Calculated properties

1. bare TiN(100), MoCl5 adsorbed on a full inhibitor layer of 1,2-ethanedithiol (bound by ethanedithiol → C2H5S2* + ½ H2; 3.4 per nm²), less one molecule per cell,, 1.78 nm² cell: optB88-vdW//r2SCAN+rVV10 (remark: not checked against measurements; the reference layer relaxed to a lower form) molecular adsorption energy (negative if bound) -3.51 eV
2. non-crystalline HfO2 with 6.7 surface OH groups per square nanometer, reaction O-H* + Hf(NMe2)4 → O-Hf(NMe2)3* + HNMe2 (Hf(NMe2)4 = tetrakis(dimethylamido)hafnium) at a full inhibitor layer of benzotriazole (bound by benzotriazole + OH* → C6H4N3* + H2O; 4.2 per nm²), 1.19 nm² cell: r2SCAN+rVV10 (remark: a surface atom is drawn up, over an unknown barrier; an unconfirmed saddle; one patch of a glass that a learned potential made) Bader charge of the reacting O atom at the transition state -1.34 e, Bader charge of the reacting H atom at the transition state 0.54 e, Bader charge of the reacting Hf atom at the transition state 2.48 e, Bader charge of the reacting N atom at the transition state -1.25 e
3. a-SiO2 at 4.1 OH nm⁻² with surface-bound O-Co(C5H5)* from the CoCp2 + O-H* ligand-exchange step with cyclopentadiene elimination, reaction Co(C5H5)* + H2 → CoH(C5H5)* + H* (with that H on an atom that held the fragment), 1.45 nm² cell: HSE06-D3(BJ)//r2SCAN+rVV10 (remark: not checked against measurements; one patch of a glass that a learned potential made; the precursor's own reaction is doubtful; the slab has a lower form) reaction energy (from the separated reactants to the adsorbed products) 0.67 eV
4. clean W(110), reaction [C4H9S]* + HfCp(NMe2)3 → NMe2* + [C4H9S]Hf(C5H5)(NMe2)2 (HfCp(NMe2)3 = (cyclopentadienyl)tris(dimethylamido)hafnium) at a full inhibitor layer of butanethiol (bound by BuSH → C4H9S* + ½ H2; 6.1 per nm²), 1.48 nm² cell: r2SCAN+rVV10 (remark: not checked against measurements; an inhibitor lifts off the surface, over an unknown barrier; from a constrained structure, not a true saddle) transition-state energy (relative to the separated reactants) 8.26 eV, activation barrier (from the adsorbed state) 8.79 eV